Computed values

At the r2SCAN+rVV10 level, the reaction Nb-O + H2O → Nb-OH + H-O of one molecule with one Nb-O bond in Nb₂O₅ with an amorphous structure (product of attack on Nb with 5 O ligands, at one bond of length 1.88 Å selected for a low TS, leaving O attached to 2 Nb at 99° relative to the bond) (remark: a learned potential made the glass; other bonds change too; the molecule splits at another bond first; the attacked bond doesn't fully break) shows an interatomic distance from the attacked Nb center to the leaving-group O of 2.22 angstrom, a Nb···O separation of the attacked centre and the guest molecule's O of 1.98 angstrom, an O–H distance (O from the molecule, H the transferred atom) of 2.72 angstrom and a separation between the departing oxygen and the hydrogen being transferred of 0.98 angstrom.